DFT results

Calculations on the reaction [O]* + Mo(NtBu)2(NMe2)2 → NMe2* + [O]Mo(NtBu)2(NMe2) (Mo(NtBu)2(NMe2)2 = bis(tert-butylimido)bis(dimethylamido)molybdenum) at a full inhibitor layer of acetic acid (bound by AcOH → C2H3O* + O* + ½ H2; 3.9 per nm²) on pristine Mo(110) (cell footprint 1.54 nm², gas pressure set to 10 Pa) with transition-state theory on rev-vdW-DF2//r2SCAN+rVV10 (remark: not checked against measurements; no saddle was found; the products lie above the transition state; with estimated vibrations) yield a common logarithm of the net per-site reaction rate in s⁻¹ at 150 °C, competition from other reactions ignored of -29.2, a common logarithm of the net per-site reaction rate in s⁻¹ at 250 °C, competition from other reactions ignored of -23.2 and a common logarithm of the net per-site reaction rate in s⁻¹ at 350 °C, competition from other reactions ignored of -19.1. With harmonic transition-state theory on RPBE//rev-vdW-DF2, we obtain for splitting of CH3CH(CH2)NC(CH2)NC(CH3)CH3* into CH3CH(CH2)NC(CH2)N* + CH3CCH3* on the mixed nickel/silicon-terminated NiSi(111) surface a lg(k_rev/s⁻¹) at 300 °C, site-normalised, unit coverages of 6.1. Calculations on an m-HfO2 (010) slab in vacuum (P21/c, 6 cation layers) (NH3 adsorbed on both faces, 2 per 26 Å² on each) with r2SCAN+rVV10 (remark: not checked against measurements; sensitive to the arrangement of H; the k-mesh can miss a band edge) yield an ionisation energy (mean of both faces) of 4.58 eV, an electron affinity averaged over both surfaces of 0.60 eV and a calculated energy gap (counting any surface states) of 3.98 eV. Calculations on a full inhibitor layer of aniline (bound by aniline + Cl* → C6H6N* + HCl) on chlorine-functionalized SiO2(101) in the α-cristobalite phase with 4.9 Cl per nm² (1.63 nm² periodic slab, molecular surface concentration 4.9 nm⁻²) with rev-vdW-DF2//r2SCAN+rVV10 (remark: r2SCAN+rVV10 missed its lab check on layers' densities and losses; this layer may not form) yield a mean reaction energy per molecule of -0.02 eV and a reaction energy for re-adsorption of the most weakly bound molecule of -0.09 eV.